First-principles data

trigonal ScBeAlC2 in P3m1
functional: r²SCAN
modulus of rigidity (G): 158 GPa
Young modulus: 369 GPa